DFT results

| Compound | Space group | System | Method | WF [eV] |
|---|---|---|---|---|
| WGeSi(110) surface | I4mm, No. 107 | film 7.0 angstroms in thickness | PBE | 4.4 |